First-principles data

Experiment gives SiC (F-43m) a band gap of 2.39 eV (3C). With HSE06@PBE, we obtain for β-carborundum a calculated electronic band gap of 2.3 eV.